We ran DFT-LDA on Co3GeSi2 (space group Cmmm) (remark: doubtful: it includes the strain energy of another functional's geometry) and found that its ΔH_f is -0.4 eV/atom.